DFT results

A surface Ni atom (bonded to 4 Si, and to Cl of the adsorbate; 0.1 Å above the adsorbate-free surface's top heavy atom) beside reacted SiCl4 (split into Cl3Si (on Ni and Si) and Cl (on Si)) on pristine (010) facet of Pnma NiSi (smallest lattice constant b) (coverage 0.89 per nm²) was studied in r²SCAN+rVV10 (remark: the thin slab distorts; the surface is metastable, as it has a lower form; other products may be lower), where its smallest bond length d(Ni–Si) equals 2.24 Å, its maximum bond distance r_max(Ni–Si) equals 2.38 Å and its interatomic distance of the Ni-Cl bond (substrate to adsorbate) equals 2.53 Å.